NpP in Fm-3m | r²SCAN | net moment: 1.91 μB/atom
NiRhF6 in R-3 | HSE06 | net moment: 0.38 μB/atom
TmMn2Ge2 in I4/mmm, (110) plane strained biaxially by -1.5% | HSE03 | net moment: 1.82 μB/atom
NaLuNi2F8 in I422 | r²SCAN | net moment: 0.33 μB/atom
ErLi2Au3 in P4/mmm | HSEsol (remark: not the ground state; doubtful: the run may have ended in a false, metastable or unconverged electronic or spin state) | net moment: 0.39 μB/atom
U2TlSe6 in Immm, +1.2% biaxial strain in the (001) plane | HSE06 | net moment: 0.48 μB/atom
MnOs3Al2 in Cmmm, under 8 GPa pressure | TASK | net moment: 0.40 μB/atom
VCo6Ge in P4/mmm, (001) plane strained biaxially by -0.5% | r²SCAN (remark: doubtful) | net moment: 0.81 μB/atom
Ni3Sn in Pm-3m, at the lattice parameters of Ni3Fe | r²SCAN | net moment: 0.00 μB/atom
TaMoCo3Al3 in Pmm2 | r²SCAN | net moment: 0.56 μB/atom
C14H8Fe2N6O4S4 in P-1, under 2 GPa pressure | rVV10 | net moment: 0.05 μB/atom
AgCu4CoSn2 in Pmm2, (010) plane strained biaxially by -2% | r²SCAN | net moment: 0.23 μB/atom